Simulation summary

1. InSe, 2D form: PBE electron affinity 4.58 eV
2. MoSSe, sheet, +0.75% uniaxial strain in its plane, at right angles to a shortest lattice vector: r2SCAN+rVV10 (remark: doubtful) electron affinity 4.45 eV
3. CrOCl, 2D form: HSE06 electron affinity 4.08 eV
4. Sb2Se3, sheet, -2% biaxial strain in its plane: MS2 electron affinity 4.27 eV
5. WS2, 2D form, on the lattice of WSe2: PW91 electron affinity 4.68 eV
6. Sn2GeSe6, sheet, +3% biaxial strain in its plane: HSE06@PBE electron affinity 5.35 eV
7. PbO, 2D form, +3% uniaxial strain in its plane, at right angles to a shortest lattice vector: HSE06@PBE electron affinity 1.84 eV
8. SnSSe, 2D form: r2SCAN (remark: doubtful) electron affinity 5.73 eV
9. Sn2SO, 2D form, +1% biaxial strain in its plane: RPBE (remark: doubtful) electron affinity 3.39 eV
10. Sc2SnSe4, 2D form: PBE (remark: doubtful) electron affinity 4.94 eV
11. AuAlSe2, sheet, +0.75% biaxial strain in its plane: PBE0@PBE (remark: doubtful) electron affinity 4.11 eV
12. GeSe, 2D form: PBE electron affinity 3.36 eV
13. ZrS2, sheet: LDA electron affinity 5.54 eV
14. SnSe2, 2D form: LDA electron affinity 5.44 eV
15. VOBrI, 2D form: PBEsol electron affinity 5.07 eV
16. V2Se3Te, sheet, +1.2% biaxial strain in its plane: r2SCAN (remark: doubtful: the k-points may have missed a band edge, or a crossing of bands) electron affinity 5.02 eV